DFT results

Task: estimate the DFT-LDA result for alpha-quartz silicon dioxide (space group P3221) (remark: doubtful: it includes the strain energy of another functional's geometry).
Answer: energy relative to the P6222 structure -11.41 meV/atom

Q: What does rigid-ion Morse (force field) give for α-quartz GeO2 (space group P3121)?
A: The energy relative to the P6222 structure is -0.40 meV/atom.

Task: estimate the r2SCAN meta-GGA result for alpha-molybdenum disilicide (space group I4/mmm) (remark: doubtful: it includes the strain energy of another functional's geometry).
Answer: energy relative to the P6222 structure -35.35 meV/atom